Computed values

crystal & space group & system & functional & remark & result \\
\hline
Ba2ZnIn & Fm-3m & - & r2SCAN & - & ΔEf -0.34 eV atom⁻¹ \\
monoclinic Ca3Y2UN6 & C2/m & - & r²SCAN shifted to the HSE06 gap & - & refractive index in the long-wavelength limit 2.50; optical permittivity ε_opt 6.27; index of refraction n for 589 nm light 2.68; Δn (long-wavelength limit) 0.106; birefringence (λ = 589 nm) 0.137; Vd 9.3 \\
trigonal Pa(SO4)2F & P-3m1 & - & r2SCAN & - & conduction-band density-of-states effective mass 9.8 m_e; Nc at 300 K 7.8e+20 cm⁻³; CB1–CB2 separation 0.00 eV; hole effective mass 4.5 m_e; hole DOS mass mdh 15 m_e; valence-band effective DOS at 300 K 1.5e+21 cm⁻³ \\
trigonal ordered Sr0.5Ca0.5MgIn & P-3m1 & - & r2SCAN & metallic, and in good metals electrons carry most of the heat & B/G 1.28; longitudinal elastic wave velocity (vl) 4.21 km s⁻¹; transverse elastic wave velocity vt 2.60 km s⁻¹; Debye-averaged speed of sound 2.87 km s⁻¹; characteristic Debye temperature Θ 278 K; minimum lattice thermal conductivity κ_min 0.55 W/mK \\
Hf3Ag2 & I4/mmm & - & r2SCAN & - & second-order elastic constant C11 167 GPa; second-order elastic constant C12 92.4 GPa; second-order elastic constant C13 105 GPa; second-order elastic constant C33 137 GPa; second-order elastic constant C44 79.9 GPa; second-order elastic constant C66 69.3 GPa \\
Sc4NiRu2 & R-3m & - & r2SCAN & - & number of 3d electrons per scandium atom in filled states 1.8; mean energy of the filled scandium 3d states measured from the Fermi level -1.80 eV; number of 3d electrons per nickel atom in filled states 8.9; mean energy of the filled nickel 3d states measured from the Fermi level -1.73 eV; number of 4d electrons per ruthenium atom in filled states 7.7; mean energy of the filled ruthenium 4d states measured from the Fermi level -1.89 eV \\
orthorhombic NiSn2 & Cmce & - & r2SCAN & - & unscreened Drude plasma frequency ħω_p 5.03 eV; minimum Drude plasma frequency over polarization directions 3.94 eV; lowest volume plasmon energy Ep 14.45 eV; solar absorptance of an opaque sample 38 %; light transmittance τv of a 10 nm layer 14 %; width of the hyperbolic region 0.00 eV \\
trigonal YAgSe2 & P3m1 & - & r²SCAN+rVV10 & - & Vzz at the Ag nucleus -4.73 ×10²¹ V/m²; electric field gradient asymmetry η at the silver nucleus 0.00; Vzz at the Y nucleus 2.01 ×10²¹ V/m²; electric field gradient asymmetry η at the yttrium nucleus 0.00 \\
CuPtO2 & Pmna & - & r²SCAN+U & - & net spin moment 0.00 Bohr magnetons per atom \\
triclinic C10H14O5 & P-1 & - & HSE06 & - & theoretical band gap 4.43 eV \\
cubic Y3Rh8Sb4 & Fm-3m & - & r2SCAN & - & volume 18.0 Å³ per atom \\
tetragonal MgAg6Ga & P4/mmm & - & r2SCAN & - & DOS at EF 0.26 per eV per atom \\
hexagonal Ce3CuSiS7 & P63 & - & HSE06 & - & theoretical Eg^dir 2.79 eV \\
CaAl2Si2 & P63/mmc & - & r2SCAN & - & bulk modulus B0 65 GPa \\
Sb2S6O21 & P-1 & 121Sb Mössbauer spectrum & r²SCAN+rVV10 & - & average Mössbauer isomer shift (IS) referenced to InSb -10.13 mm/s \\
C16H12I2N4O2 & P-1 & - & r²SCAN+rVV10 & - & ΔEf -0.01 eV atom⁻¹ \\
tetragonal RhIr3Al4 & I4/mmm & - & r2SCAN & - & volume 13.4 Å³ per atom \\
monoclinic Sr4AmTi5O15 & C2/m & - & r²SCAN+U & - & unscreened plasma frequency 0.90 eV; r.m.s. Fermi speed 1.48 ×10⁵ m/s; figure of merit ρ0λ 102 ×10⁻¹⁶ Ω m²; smallest intraband plasma frequency 0.85 eV; maximum plasma frequency 0.99 eV; figure of merit ρλ along the optimal transport axis 71.3 ×10⁻¹⁶ Ω m² \\
monoclinic C5H10F2N2 & C2/c & - & r²SCAN with spin–orbit coupling & - & valence-band spin splitting Δv 0.00 meV; VB spin-splitting coefficient α 0.00 eV Å; conduction band spin-splitting energy 0.00 meV; CB spin-splitting coefficient α 0.00 eV Å \\
tetragonal La2IrAu3Ge4 & P4mm & - & r2SCAN & - & modulus of elasticity in shear 41.5 GPa; elastic modulus (E) 111 GPa; Poisson's ratio 0.34; ρ_calc 11 g/cc; bulk modulus 115 GPa; elastic anisotropy index Aᵁ 0.15 \\
Ag3Cl3F2 & Cm & - & r2SCAN & - & average net Bader charge per Ag atom 0.89 e; average net Bader charge per Cl atom -0.43 e; average net Bader charge per F atom -0.70 e \\
RhAu2Zn2 & Cmmm & - & r2SCAN & - & L* value 82; CIE 1976 a* coordinate 2; CIELAB yellow-blue coordinate b* 9; chroma C* 9 \\
hexagonal Zr2Ru12Si7 & P-6 & - & r2SCAN & - & NN Ru–Si separation 2.29 Å; NN Zr–Si separation 2.96 Å \\
orthorhombic CeIrSi2 & Cmcm & - & r2SCAN & - & number of 5d electrons per cerium atom in filled states 2.4; mean energy of the filled cerium 5d states measured from the Fermi level -2.71 eV; number of 4f electrons per cerium atom in filled states 1.1; mean energy of the filled cerium 4f states measured from the Fermi level -0.48 eV; number of 5d electrons per iridium atom in filled states 8.1; mean energy of the filled iridium 5d states measured from the Fermi level -3.37 eV \\